Calculated properties

AgP2BiSe6 (R-3), 2D sheet, 1-layer-thick film | r²SCAN+rVV10 (remark: doubtful) | hole conductivity effective mass (directional harmonic mean) 0.989 mₑ
PdK2F3Cl (Amm2), neutral Pd vacancy defect (v_Pd), relative to the pure elements, supercell of 28 atoms | r2SCAN | defect formation energy 3.6 eV
InAlMgTe4 (Ama2) | sX-LDA | calculated band gap 1.3 eV
NiY2P (Amm2), (1 1 0)-oriented surface, d_slab = 8.3 Å | PBEsol | electron work function 3.2 eV
thortveitite-type In2Ge2O7 (C2/m) | evGW0@PBEsol | calculated largest spacing between adjacent energy levels near the Fermi level 4.084 eV | calculated energy of the lowest unoccupied state relative to the highest occupied state 4.084 eV [expt.: band gap = 4.43 eV]
MgBa (P4/mmm) | HSE12s | DOS within ~0.2 eV of EF 0.742 states/eV per atom | avg. Fermi velocity vF 5.713 10⁵ m/s
Hg3CdBeS5 (P1) | r2SCAN | electron effective mass 0.12 mₑ
Ni2MgAsO6 (R3), Pd substituting for Ni (Pd_Ni) (site 2 of 2), 1/8 substitution | r2SCAN | lattice constant a 4.968 Å | lattice parameter c 13.56 Å | average distance from the dopant site to its 6 nearest neighbors 1.997 Å | volume change per atom 1.908 %